Simulation summary

At the r²SCAN+rVV10 level, Ba<sub>4</sub>SbCl<sub>5</sub> in Immm shows a V/N of 37.5 Å³/atom.
At the DD-r²SCANH with spin-orbit coupling level, Rb<sub>6</sub>(O<sub>2</sub>)Br<sub>4</sub> in C2/c shows a DD-r²SCANH E<sub>g</sub>(min. direct) − E<sub>g</sub>(fundamental) of 0.01 eV.
At the DFT-HSE06 level, BaGeF<sub>6</sub> in R-3m shows a calculated direct band gap of 8.56 eV.
At the DFT-r2SCAN level, TcP2O7 in P21 shows a largest atomic magnetic moment of 1.72 μ_B, a magnetization of 0.00 T and an energy advantage of parallel spin alignment over the best alternative arrangement of -12.5 meV per magnetic atom.